First-principles data

With r²SCAN+rVV10, we obtain for SrNi2In2 in C2/m a cell volume per atom of 21.0 Å3/atom.
With LDA, we obtain for the (100) surface of Y2Mo2Ge2C in C2/m (13.7 Å film) (remark: doubtful: it includes the strain energy of another functional's geometry) a surface energy σ of 2.56 J/m^2.